Compound & System & Functional & Remark & Rigid separation energy of neutral Si2HF3 from the surface (no atoms relaxed) [eV] \\
\hline
Si(111) surface capped with one H per outermost atom and then modified by adding HF at an areal density of 2.6 nm⁻² & recoil ejection of Si2HF3 from the surface, kick along the outward normal to the group Si2HF3 as a whole, which has 2 Si-Si bonds to the surface and whose Si lies 2.96 Å below the highest atom, 1.15 nm² cell at 0 K & PBEsol on r²SCAN geometries & the same calculation in r2SCAN missed its lab check on differences between elements' cohesive energies & 4.98 \\